Within HISS+SOC, the (11-20) surface of CuSrP (space group P-6m2, No. 187) (6.1 Å film) is found to have a calculated band gap of 1.1 eV.